rev-vdW-DF2//r²SCAN+rVV10 gives the etch step (*O)3Sn(OH) + HF(g) → (*O)3SnF + H2O(g) (HF replacing OH; Sn in place of the reacting Si atom) on (101) surface of α-cristobalite SiO2 with a single-silanol density of 4.9 nm⁻² (lateral cell size: 1.63 nm²) (remark: not checked against measurements; a lower adsorbed state, with the proton already passed, may exist) a pre-reaction adsorption energy (negative = favorable) of -0.61 eV.
r²SCAN+rVV10 predicts that the etch step (*Si)SiBr3 + HCl(g) → *SiH + SiBr3Cl(g) (HCl breaking the last Si-Si back bond) on H-covered Si(111) with one adatom bound to each topmost Si (lateral cell size: 1.15 nm²) (remark: not checked against measurements) has a pre-reaction adsorption energy (negative = favorable) of -0.21 eV, an E_rxn (non-interacting products minus non-interacting reactants) of -0.45 eV, a reaction energy from separated reactants to adsorbed products of -0.67 eV and a desorption energy E_des of the volatile product of 0.22 eV.